Computed values

CuPt-ordered InP0.5As0.5 (R3m), -1.5% biaxial strain in the (10-10) plane / HSE06 / computed VBM–CBM gap: 0.86 eV
bismuth thiophosphate (I-4), on the lattice of InPS4 / GW (G0W0 from PBE) / computed VBM–CBM gap: 0.91 eV
VSn2S6 (vanadium tin sulfide), sheet, +2% biaxial strain in its plane / MS2 (remark: doubtful) / computed VBM–CBM gap: 0.00 eV
ordered Hf0.5Zr0.5Se2 (R-3m) / HSEsol / computed VBM–CBM gap: 0.00 eV
Bi3Sb (bismuth antimonide) (R3m), +1% biaxial strain in the (0001) plane / B3LYP / computed VBM–CBM gap: 0.00 eV
BMg2O6V (R3) / GW (G0W0 from PBE) / computed VBM–CBM gap: 5.20 eV
YInGa2O6 (yttrium indium gallium oxide) (P-3m1) / LDA / computed VBM–CBM gap: 1.86 eV
titanium monosilicide (Cmmm), -1.2% biaxial strain in the (100) plane / PBE / computed VBM–CBM gap: 0.00 eV [experiment: unstrained TiSi (Pnma): band gap = 0 eV (metallic, no gap)]